We ran r²SCAN on r²SCAN+rVV10 geometries on V-doped 2H-MoTe₂ (P63/mmc) with 3.12% of Mo sites substituted (4.1×10²⁰ cm⁻³) (layered bulk, neutral dopants in a periodic supercell, undoped r2SCAN+rVV10 lattice parameters, without SOC) (remark: the same calculation in HSE06 missed its lab check; the sampled k-points may miss some valleys) and found that its hole effective mass from the plasma frequency (undoped host in jellium, same p) is 1.33 m_0 and its unscreened Drude plasma frequency of the pure host with equivalent jellium-compensated hole doping is 0.647 eV.
When InAlP2 (P-4m2) with Be on 6.25% of the Al sites (6.8×10²⁰ cm⁻³) (ordered alloy, periodic array of neutral dopants, at the undoped r2SCAN lattice, no spin-orbit coupling) is calculated with HSE06 on r²SCAN geometries (remark: this method missed its lab check), the optical effective mass m*_opt (undoped host, rigid bands, same hole concentration) is 0.637 m_0 and the unscreened ħω_p (undoped host, rigid bands, same hole concentration) is 1.21 eV.
When GaP (space group F-43m) doped with 3.9×10²⁰ cm⁻³ Si occupying 1.56% of the P sublattice (neutral dopants in a periodic supercell, undoped r2SCAN lattice parameters, without SOC) is calculated with r²SCAN (remark: the same calculation in HSE06 missed its lab check), the optical effective mass m*_opt (undoped host, rigid bands, same hole concentration) is 0.440 m_0 and the unscreened ħω_p (undoped host, rigid bands, same hole concentration) is 1.10 eV.
We ran r²SCAN on Sn-substituted AlAs (F-43m, Al-site dopant fraction 6.25%, dopant concentration 1.4×10²¹ cm⁻³) (neutral dopants in a periodic supercell, undoped r2SCAN lattice parameters, without SOC) (remark: the same calculation in HSE06 missed its lab check) and found that its m*_opt (undoped host, rigid bands, same electron concentration) is 0.440 m_0 and its bare plasma frequency ωp of the pristine host under rigid-band n-type doping to the same carrier density is 2.07 eV.
When GaP (space group F-43m) doped with 3.9×10²⁰ cm⁻³ S occupying 1.56% of the P sublattice (neutral dopants in a periodic supercell, undoped r2SCAN lattice parameters, without SOC) is calculated with LAK on r²SCAN geometries (remark: the same calculation in HSE06 missed its lab check), the m*_opt (undoped host, rigid bands, same electron concentration) is 0.400 m_0 and the bare plasma frequency ωp of the pristine host under rigid-band n-type doping to the same carrier density is 1.15 eV.
We ran TASK on r²SCAN geometries on Cl-doped α-Ga₂O₃ (R-3c) with 4.17% of the O sites substituted (2.6×10²¹ cm⁻³) (neutral dopants in a periodic supercell, undoped r2SCAN lattice parameters, without SOC) (remark: the same calculation in HSE06 missed its lab check) and found that its m*_opt (undoped host, rigid bands, same electron concentration) is 0.539 m_0 and its bare plasma frequency ωp of the pristine host under rigid-band n-type doping to the same carrier density is 2.57 eV.
When Ta-doped 2H-MoTe₂ (P63/mmc) with 4.17% of Mo sites substituted (5.4×10²⁰ cm⁻³) (layered bulk, neutral dopants in a periodic supercell, undoped r2SCAN+rVV10 lattice parameters, without SOC) is calculated with LAK on r²SCAN+rVV10 geometries (remark: the same calculation in HSE06 missed its lab check; the sampled k-points may miss some valleys), the hole effective mass from the plasma frequency (undoped host in jellium, same p) is 1.18 m_0 and the unscreened Drude plasma frequency of the pure host with equivalent jellium-compensated hole doping is 0.794 eV.